WC gives monoclinic FeCoPdNi (space group No. 10) (ε_biax = +1% in the (001) plane) a calculated band gap of 0.0 eV.

HSE06 predicts that orthorhombic PbCO3 (space group No. 59) has a heat of formation of -1.3 eV/atom. As measured, PbCO3 (cerussite, Pnma) has a formation enthalpy of -699.2 kJ/mol, or -1.449 eV/atom (298.15 K).

r2SCAN predicts that monoclinic Sn4Si9C (space group No. 8) (under uniaxial strain of +0.8% in the [001] direction) has a maximum first-shell C–neighbour separation r_max of 2.175 Å and an average lateral strain of -0.146 %.

PBEsol predicts that monoclinic InGaAlSb3 (space group No. 8) (under uniaxial strain of -3% in the [001] direction) has a V/N of 30 Å3/atom.

PET-OMat-S (machine-learned potential) predicts that tetragonal Pt5CoAl4 (space group No. 123) has a softest optical mode frequency at q = 0 (negative if unstable) of 37.60 cm⁻¹.

LDA gives monoclinic CCl3F3Sn (space group No. 12) a conduction-band effective mass of 1.87 m₀.

PET-MAD-S 1.6 (machine-learned potential) predicts that orthorhombic Ga7N3As3Sb (space group No. 44) has a V/N of 18 Å3/atom.

MACE-MPA-0 (machine-learned potential) gives orthorhombic Ba2Bi2S7 (space group No. 74) a heat of formation of -0.7 eV/atom.

SevenNet-0+D3(BJ) (machine-learned potential) gives tetragonal Rb4HfO4 (space group No. 121) a C44 of 4.97 GPa, a Hill-averaged Poisson ratio of 0.237, a longitudinal sound velocity vl (polycrystalline) of 2.487 km/s, a S-wave velocity of the polycrystalline material of 1.460 km/s and a Debye temperature from elastic constants of 156.7 K.

rev-vdW-DF2 gives rhombohedral IrTe6Br3 (space group No. 167) (under uniaxial strain of +0.75% in the [0001] direction) a conduction-band effective mass of 0.30 m₀.

r2SCAN gives rhombohedral La4Ag2PbGa (space group No. 166) (under uniaxial strain of +2.4% in the [11-20] direction) a calculated band gap of 0.0 eV.

HSE06 gives trigonal Sn3Sb2Se6 (space group No. 162) (+0.75% shear deformation between [11-20] and [0001]) a DOS within ~0.4 eV of EF of 0.096 states/eV per atom.